Computed values

With HISS, we obtain for Cu2GeS2Se (Imm2) (remark: doubtful) a calculated smallest direct gap of 1.098 eV.
With MS0, we obtain for the (010) surface of CsVCl6 (C2/m) (17.2 Å film) a calculated smallest direct gap of 1.234 eV.
With r²SCAN, we obtain for a (110)-oriented film of Ba₂AuP (barium gold phosphide) (~8 Å thick, indexed on the ordered crystal's axes) a calculated smallest direct gap of 0.494 eV.
Calculations on a nanosheet of SnGeBi₄Se₈ (Cm, monoclinic) (1 layer thick) with HSE06+D3(BJ) yield a calculated smallest direct gap of 0.521 eV.
Calculations on a (10-10) film of AlSiO3 (about 8 Å thick (on the ordered crystal's own axes), with Te for the outermost O) with rVV10 yield a calculated smallest direct gap of 0.994 eV.
Calculations on Sr2MgBi2 (Cmc21) with r2SCAN+SOC yield a calculated smallest direct gap of 0.544 eV.
Calculations on CdAs₂ (cadmium arsenide) (P4₁2₁2, tetragonal) with r2SCAN+D3(BJ) yield a calculated smallest direct gap of 1.179 eV.
Calculations on the (100) surface of CsRbPdSe2 (Imm2) (11.5 Å film) with r²SCAN yield a calculated smallest direct gap of 0.482 eV.
Calculations on the (10-10) surface plane of wurtzite LiBr (P6₃mc, hexagonal) (t_film = 14.3 Å) with HSE06 yield a calculated smallest direct gap of 6.018 eV. In the lab, bulk LiBr (NaCl structure, Fm-3m) shows a band gap of 7.6 eV.
Calculations on the (100) surface plane of CsNaZnS₂ (cesium sodium zinc sulfide) (C2/c, monoclinic) (t_film = 10.0 Å) with mTASK yield a calculated smallest direct gap of 4.007 eV.
With optPBE-vdW, we obtain for a nanosheet of GeSeTe (P2₁/m, monoclinic) (1 layer thick) a calculated smallest direct gap of 0.264 eV.
Calculations on a (001)-oriented film of MgZrN₂ (magnesium zirconium nitride) (thickness ≈ 11 Å, indexed as {11-20} in the underlying hexagonal cell, Cd substituted for the outermost Mg) with PBEsol yield a calculated smallest direct gap of 1.493 eV.